Calculated properties

Within EAM (force field), NiAgCu5 in R3m (+1% biaxial strain in the (0001) plane) is found to have a volume of 13 Å³/atom.